DFT results

r2SCAN run on Ru7B3 [P6_3mc], P-for-B substitution, dopant: P, 8.33% finished: density of states N(E) averaged over approximately E_F ± 0.4 eV = 0.843 states/eV per atom
LDA run on Mn2Al [I4/mmm] finished: density of states N(E) averaged over approximately E_F ± 0.4 eV = 0.861 states/eV per atom
HSE06+D3(BJ) run on TaHf2TiSe8 [P2/m], Te-for-Se substitution (site 2 of 4), 1-in-16 replacement finished: density of states N(E) averaged over approximately E_F ± 0.4 eV = 0.267 states/eV per atom
rev-vdW-DF2 run on Hf4SnSe8Te2 [P3m1] finished: density of states N(E) averaged over approximately E_F ± 0.4 eV = 0.153 states/eV per atom
HSE06 run on Ni3RuLa2As4 [C222], P-for-As substitution (site 2 of 3), 1-in-12 replacement finished: density of states N(E) averaged over approximately E_F ± 0.4 eV = 0.380 states/eV per atom
r²SCAN+rVV10+SOC run on GeSiC [P1], neutral H in an interstitial position, 48-atom host supercell finished: density of states N(E) averaged over approximately E_F ± 0.4 eV = 0.086 states/eV per atom
optB88-vdW run on Nb2TaZr [P4/mmm] finished: density of states N(E) averaged over approximately E_F ± 0.4 eV = 1.518 states/eV per atom, polycrystalline shear modulus in the Voigt-Reuss-Hill approximation = 28.17 GPa, Hill-averaged Young's modulus = 79.44 GPa, C11 = 205.1 GPa, C12 = 125.0 GPa, C13 = 118.7 GPa
LAK run on Fe3AlN4 [R3m], neutral Fe vacancy (site 1 of 3), 32-atom cell (remark: doubtful) finished: density of states N(E) averaged over approximately E_F ± 0.4 eV = 0.395 states/eV per atom, degree of spin polarisation around E_F = 18.42 %, net spin magnetisation per cell = 11.15 μ_B, highest spin moment of any atom = 3.212 μ_B
HSE06 run on NiYP [P6_3/mmc], Co-for-Ni substitution, 1-in-12 replacement finished: density of states N(E) averaged over approximately E_F ± 0.4 eV = 0.289 states/eV per atom
r²SCAN+SOC run on Pd5YTe [P4/mmm] finished: density of states N(E) averaged over approximately E_F ± 0.4 eV = 0.351 states/eV per atom
r2SCAN run on Al3Cu4Ag [Pmma], neutral Ag-on-Al antisite defect (site 1 of 3), 32-atom host supercell finished: density of states N(E) averaged over approximately E_F ± 0.4 eV = 0.225 states/eV per atom
PBEsol run on ScY3La12 [P4/mmm], neutral Y-on-La antisite defect (site 3 of 5), 32-atom host supercell finished: density of states N(E) averaged over approximately E_F ± 0.4 eV = 1.464 states/eV per atom